Simulation summary

| Compound | System | Theory | Remark | E_seg(Ca) vs. slab center, negative means segregation is favored [eV per Ca] |
|---|---|---|---|---|
| a free-standing (101) film of 6 cation layers cut from tetragonal (P42/nmc) ZrO2 | indexed on a 3.6 × 3.6 × 5.2 Å cell, bare, doped with 1 Ca for Zr and 1 O vacancy per 45 Å² cell, dopants in the outermost cation layer | r2SCAN on r2SCAN+rVV10 geometries | the same calculation in r2SCAN+rVV10 missed its lab check; the doped film is only metastable with the dopants in the middle; includes a rearrangement of a face with the dopants in the middle | -1.465 |